First-principles data

N2 Si1 Zn1 (R3m, #160) was studied in MS2, where its hole mass (harmonic mean over directions) equals 0.586 m_e. Cd2 Hg1 Pb1 S1 Te3 (Pm, #6) was studied in r²SCAN, where its hole mass (harmonic mean over directions) equals 0.644 m_e and its highest zone-centre vibration of the computed cell equals 256.5 cm⁻¹. Within DFT-LDA, Ge3 Se1 Sn1 Te3 (R3m, #160) is found to have a hole mass (harmonic mean over directions) of 0.126 m_e. Al4P2AsSb (I-4) was studied in r²SCAN, where its hole mass (harmonic mean over directions) equals 0.414 m_e and its highest zone-centre vibration of the computed cell equals 421.0 cm⁻¹. Within DFT-LDA, In1 Lu1 Rb2 S4 (P2/m, #10) is found to have a hole mass (harmonic mean over directions) of 0.511 m_e. LaNbSe4 (I41/a) was studied in TM, where its hole mass (harmonic mean over directions) equals 0.901 m_e. Within mBEEF, Mg1 Pb1 Se3 Sn1 (Imm2, #44) (remark: doubtful) is found to have a hole mass (harmonic mean over directions) of 0.274 m_e. Within GGA-PBEsol, Na1 O8 W2 Y1 (I-4, #82) (remark: doubtful) is found to have a hole mass (harmonic mean over directions) of 2.150 m_e. Ag1 As4 Li3 Sr4 (I-42m, #121) was studied in SOGGA (remark: doubtful), where its hole mass (harmonic mean over directions) equals 0.211 m_e. Within LAK, Mg1 S2 Se1 Sn2 (Immm, #71) (remark: doubtful) is found to have a hole mass (harmonic mean over directions) of 0.231 m_e. Within DFT-LDA, Ba1 Pb1 Se2 (P6_3/mmc, #194) is found to have a hole mass (harmonic mean over directions) of 0.520 m_e, a shear modulus (Hill average) of 24.49 GPa, a Young's modulus (Hill average) of 63.15 GPa, an elastic constant C11 of 70.31 GPa and an elastic constant C12 of 35.80 GPa. ordered InP0.2Sb0.8 (I-4, #82) was studied in r2SCAN+rVV10 (remark: doubtful: the gap is so narrow that the bands may be inverted), where its hole mass (harmonic mean over directions) equals 0.048 m_e. Within optB88-vdW, Cd1 I4 V1 (C2/m, #12) is found to have a hole mass (harmonic mean over directions) of 1.879 m_e and a largest spin moment on one atom of 2.782 μB. Within r²SCAN, Al1 B2 N4 Sc1 (Pm, #6) is found to have a hole mass (harmonic mean over directions) of 1.303 m_e and a highest zone-centre vibration of the computed cell of 1071 cm⁻¹. Ag1 Sc1 Se2 (C2/m, #12) was studied in LMBJ, where its hole mass (harmonic mean over directions) equals 0.398 m_e. Sr4S3Se (Pm-3m) was studied in GGA-PBEsol, where its hole mass (harmonic mean over directions) equals 0.465 m_e, its shear modulus (Hill average) equals 33.12 GPa, its Young's modulus (Hill average) equals 81.70 GPa, its elastic constant C11 equals 118.3 GPa and its elastic constant C12 equals 17.44 GPa.